r²SCAN, static, by perturbation theory predicts that wurtz-stannite SnCdLi2S4 has a powder-averaged static SHG coefficient of 5.74 pm/V and a static SHG d_max (parallel polarizations) of 11.60 pm/V. r²SCAN, static, by perturbation theory predicts that cubic cesium gallium hydride CsGaH4 in F-43m has a powder-averaged static SHG coefficient of 0.33 pm/V and a static SHG d_max (parallel polarizations) of 0.44 pm/V. r²SCAN, static, by perturbation theory gives SnBrF in Ama2 a powder-averaged static SHG coefficient of 8.20 pm/V and a static SHG d_max (parallel polarizations) of 12.96 pm/V. r²SCAN, static, by perturbation theory predicts that tetragonal sodium beryllium titanium oxide Na2BeTiO4 in I-4 has a powder-averaged static SHG coefficient of 3.65 pm/V and a static SHG d_max (parallel polarizations) of 4.99 pm/V. r²SCAN, static, by perturbation theory predicts that tetragonal lithium barium titanium selenide Li2BaTiSe4 in I-42m has a powder-averaged static SHG coefficient of 29.28 pm/V and a static SHG d_max (parallel polarizations) of 40.00 pm/V. r²SCAN, static, by perturbation theory gives monoclinic BaSbS2F in P2_1 a powder-averaged static SHG coefficient of 18.16 pm/V and a static SHG d_max (parallel polarizations) of 39.79 pm/V. r²SCAN, static, by perturbation theory predicts that tetragonal beryllium molybdenum oxide BeMoO4 in I-4 has a powder-averaged static SHG coefficient of 1.71 pm/V and a static SHG d_max (parallel polarizations) of 2.34 pm/V. r²SCAN, static, by perturbation theory predicts that CaTaO3(OH) in Cm has a powder-averaged static SHG coefficient of 5.12 pm/V and a static SHG d_max (parallel polarizations) of 6.94 pm/V. r²SCAN, static, by perturbation theory gives cubic Zn4B6O13 in I-43m a powder-averaged static SHG coefficient of 0.74 pm/V and a static SHG d_max (parallel polarizations) of 1.01 pm/V. r²SCAN, static, by perturbation theory predicts that tetragonal lithium lead bismuth fluoride LiPbBiF8 in I-4 has a powder-averaged static SHG coefficient of 5.51 pm/V and a static SHG d_max (parallel polarizations) of 7.53 pm/V. r²SCAN, static, by perturbation theory predicts that r-BN in R3m has a powder-averaged static SHG coefficient of 9.57 pm/V and a static SHG d_max (parallel polarizations) of 13.82 pm/V. r²SCAN, static, by perturbation theory predicts that rhombohedral silver niobium chloride AgNbCl6 in R3 has a powder-averaged static SHG coefficient of 33.63 pm/V and a static SHG d_max (parallel polarizations) of 48.52 pm/V.